Computed values

When a (110) slab of cadmium oxide (CdO) (F-43m) (7.2 Å thin film) is calculated with DFT-PBEsol, the EA is 5.19 eV. We ran DFT-PBE on a (11-20) slab of ordered Mg0.2Zn0.8S (R3m) (7.8 Å thin film) and found that its EA is 3.53 eV. We ran HSEsol on a (10-10)-cut slab of indium antimonide (InSb) (approx. thickness 12 Å, Bi instead of the outermost Sb) and found that its EA is 3.54 eV. When a (11-20) slab of Al2NP (R3m) (6.9 Å thin film) is calculated with RPBE, the EA is 3.79 eV.